Calculations on a H–N defect pair (H$_{i}$–N$_{O}$) in MgO (charge -1, spin 1/2, about Cs symmetry, nucleus: Mg with 1 H at 1.88 Å and 6 O at 2.08 to 2.19 Å, 1.88 Å from the atom with the most spin, mean of 2 alike) with DD-PBE0 on HSE06 geometries (remark: this charge is never the stable one; the isotropic part lacks core polarization) yield an isotropic hyperfine constant a(²⁵Mg) of 2.85 MHz and a ²⁵Mg axial hyperfine parameter b (A∥ = a + 2b) of -0.68 MHz.
With HSE06 hybrid DFT, we obtain for C on B's site next to Mg on B's site in BN (space group F-43m) (charge -1, spin 1/2, about C1 symmetry, nucleus: Mg with 4 N at 1.82 to 1.84 Å, part of the defect, 2.61 Å from the atom with the most spin) (remark: this charge is never the stable one; the isotropic part lacks core polarization) an isotropic hyperfine constant a(²⁵Mg) of -1.29 MHz and a ²⁵Mg axial hyperfine parameter b (A∥ = a + 2b) of -0.31 MHz.